monoclinic Ga3Al3As2Sb4 (No. 8), -1.6% (100) biaxial strain by MS2 => electron effective mass m* 0.14 m0
monoclinic Sn3Ge5Se7Te (No. 6), +5.4% [100]/[010] shear strain by DFT (LDA) (remark: doubtful: the gap is so narrow that the bands may be inverted) => electron effective mass m* 0.15 m0
rhombohedral ordered AlSe0.5S0.5 (No. 160) by DFT (LDA) => electron effective mass m* 0.44 m0
monoclinic In2Ga3Al3N8 (No. 6), +2.25% [001]/[010] shear strain by DFT (PBE) (remark: doubtful: the differences between the cells may be largely numerical noise or rounding) => electron effective mass m* 0.17 m0
iridarsenite (IrAs2) (No. 14) by WC => electron effective mass m* 1.29 m0
trigonal GaInBN3 (No. 156) by DFT (r2SCAN) => electron effective mass m* 0.18 m0
monoclinic YSc2Ga3N6 (No. 8) by DFT (PBEsol) => electron effective mass m* 0.51 m0
orthorhombic SrCaZr2O6 (No. 65) by DFT (PBE) => electron effective mass m* 0.55 m0